Computed values

Compound	System	Functional	Remark	Result
pristine C54 TiSi2(001)	surface Si atom (bonded to 2 Si and 2 Ti, and to N of the adsorbate; 1.1 Å above the adsorbate-free surface's top heavy atom) beside reacted Sn(NMe2)4 (split into C2H6NSn (on Si and Ti), 2 × C2H6N (on Ti) and C2H6N (on Si)), adsorbed at a surface density of 0.64 × 10¹⁴ per cm²	PBEsol ΔSCF on r2SCAN+rVV10 geometries	its lab check passed, but had no case like this; the thin slab distorts; the surface is metastable, as it has a lower form; other products may be lower	Si 2p3/2 core-level binding energy relative to E_F (calibrated against one experimental peak) 99.50 eV; E_B(Si 2p3/2) − E_B(substrate Si 2p3/2) 0.35 eV
Si0.5Ge0.5(100) with Si–OH and Ge–H on every dimer, alternating sides along the dimer row	surface Si atom (bonded to O, Si and Ge, and to C of the adsorbate; 1.4 Å below the adsorbate-free surface's top heavy atom) beside reacted InMe3 (split into C2H6In (on Ge and O) and CH3 (on Si)), adsorbed at a surface density of 0.82 × 10¹⁴ per cm²	HSE06 ΔSCF on r2SCAN+rVV10 geometries	its lab check passed, but had no case like this; one random arrangement of the alloy; other products may be lower	Si 2p3/2 XPS peak position on a binding-energy scale zeroed at the adsorbate-free surface's vacuum level and calibrated with one measured line 104.70 eV; E_B(Si 2p3/2) − E_B(substrate Si 2p3/2) 0.96 eV
Si(100)-(2×1):H,NH2 with one of each on every dimer and all NH2 along the same edge of the row	surface Si atom (bonded to H and 2 Si, and to F of the adsorbate; 1.6 Å below the adsorbate-free surface's top heavy atom) beside reacted F2 (split into 2 × F (on Si)), adsorbed at a surface density of 0.85 × 10¹⁴ per cm²	HSE06 ΔSCF on r2SCAN+rVV10 geometries	other products may be lower	Si 2p3/2 XPS peak position on a binding-energy scale zeroed at the adsorbate-free surface's vacuum level and calibrated with one measured line 104.80 eV; E_B(Si 2p3/2) − E_B(substrate Si 2p3/2) 1.44 eV
(10-10)-oriented β-Si3N4 with surface concentrations of 4.5 × 10¹⁴ NH2/cm² and 4.5 × 10¹⁴ NH/cm²	Si atom (in C3H9Si; bonded to 3 C, and to N of the surface) of the adsorbed product of the step N-H* + SiMe3(NMe2) → N-SiMe3* + HNMe2, adsorbed at a surface density of 0.76 × 10¹⁴ per cm²	HSE06 ΔSCF on r2SCAN+rVV10 geometries	its lab check passed, but had no case like this; the product may have lower forms	Si 2p3/2 XPS peak position on a binding-energy scale zeroed at the adsorbate-free surface's vacuum level and calibrated with one measured line 105.08 eV; E_B(Si 2p3/2) − E_B(substrate Si 2p3/2) -0.51 eV
hydroxylated α-cristobalite SiO2(101) (single silanols, 4.9 OH/nm²)	Si atom (in C4H12N2Si; bonded to H and 2 N, and to O of the surface) of the adsorbed product of the step O-SiH(NMe2)2* + H → O-SiH(NMe2)(NMeCH2)* + H2 (earlier: SiH(NMe2)3 binds at O-H and loses NMe2 as HNMe2), adsorbed at a surface density of 0.61 × 10¹⁴ per cm²	r2SCAN ΔSCF on r2SCAN+rVV10 geometries	its lab check passed, but had no case like this; the product may have lower forms	Si 2p3/2 XPS peak position on a binding-energy scale zeroed at the adsorbate-free surface's vacuum level and calibrated with one measured line 107.17 eV; E_B(Si 2p3/2) − E_B(substrate Si 2p3/2) -1.48 eV; initial-state component of the Si 2p3/2 binding energy shift with respect to the substrate line -1.19 eV; Si 2p3/2 XPS shift due to final-state effects, measured from the substrate's own peak -0.29 eV
clean Si-Co-Si trilayer-terminated CoSi2(111)	surface Si atom (bonded to 3 Co and 3 Si, and to 2 C of the adsorbate; 0.2 Å below the adsorbate-free surface's top heavy atom; one of 3 alike) beside intact adsorbed benzene, adsorbed at a surface density of 0.91 × 10¹⁴ per cm²	RPBE ΔSCF on r2SCAN+rVV10 geometries	its lab check passed, but had no case like this	Si 2p3/2 core-level binding energy relative to E_F (calibrated against one experimental peak) 99.60 eV; E_B(Si 2p3/2) − E_B(substrate Si 2p3/2) 0.11 eV
clean amorphous InGaZnO4	Si atom (bonded to 2 H and 2 Cl) of intact adsorbed SiH2Cl2, adsorbed at a surface density of 0.86 × 10¹⁴ per cm²	r2SCAN ΔSCF on r2SCAN+rVV10 geometries	its lab check passed, but had no case like this; one small patch, and a learned potential made the glass; at best metastable, as a reacted form is lower	Si 2p3/2 XPS peak position on a binding-energy scale zeroed at the adsorbate-free surface's vacuum level and calibrated with one measured line 108.95 eV
pristine NiSi(010) in the Pnma setting with b as the smallest lattice parameter	surface Si atom (bonded to 4 Ni and Si, and to Cl of the adsorbate; 0.1 Å above the adsorbate-free surface's top heavy atom) beside reacted SiHCl3 (split into Cl2HSi (on Ni and Si) and Cl (on Si)), adsorbed at a surface density of 0.89 × 10¹⁴ per cm²	PBEsol ΔSCF on r2SCAN+rVV10 geometries	its lab check passed, but had no case like this; the thin slab distorts; the surface is metastable, as it has a lower form; other products may be lower	Si 2p3/2 core-level binding energy relative to E_F (calibrated against one experimental peak) 100.03 eV; E_B(Si 2p3/2) − E_B(substrate Si 2p3/2) 0.27 eV